First-principles data

Within r2SCAN with half a core hole, the mean spectrum of 56 random O atoms in amorphous gallium zinc oxide with an atomic Ga:Zn ratio of 1:2 (no defects present, broadening width 1 eV, energy scale anchored to the peak measured in ZnO) (remark: such values missed their lab check; a learned potential made the glass) is found to have an onset of the O K-edge absorption (where the cross-section reaches 0.25 Mb) of 532.37 eV, a centroid of the O K-edge absorption (over 528 to 548 eV) of 539.03 eV and a peak energy of the O K-edge absorption (the only peak) of 536.9 eV.

Within RPBE//r2SCAN+rVV10, the reaction O-H* + LaCp3 → O-La(C5H5)2* + CpH (first ligand exchange) on hydroxyl-covered (0001) face of hexagonal La<sub>2</sub>O<sub>3</sub> with an areal density of 10.0 OH nm⁻² (1.20 nm² surface cell) (remark: not checked against measurements) is found to have an adsorption energy before reaction (negative if bound) of 0.07 eV, a reaction energy (from the separated reactants to the separated products) of 0.03 eV, a reaction energy (from the separated reactants to the separated products, at the best site found) of 0.04 eV, a reaction energy (from the separated reactants to the adsorbed products, before desorption) of 0.49 eV and a desorption energy of the gaseous product of -0.46 eV.